Calculated properties

Task: estimate the HSE06 ΔSCF result for a Si atom (bonded to 1 O at 1.62 Å, 1 F at 1.78 Å, 1 Si at 2.35 Å and 1 Ge at 2.44 Å; bonded to the added F; 0.3 Å into the Si0.75Ge0.25 from the Si0.75Ge0.25/SiO2 interface at the channel's upper face) at an O vacancy with added F (charge +1; at the Si0.75Ge0.25/SiO2 interface at the channel's upper face) in a stack of HfO2/SiO2 on Si0.75Ge0.25(001) strained to Si (remark: atoms' shifts narrowly missed their lab check; one small model of the interface; the alloy is an ordered stand-in; the frozen core made Si's shifts 12% too large in test molecules).
Answer: core-level Si 2p binding-energy shift (relative to the mean line inside the Si0.75Ge0.25 without the defect) 3.06 eV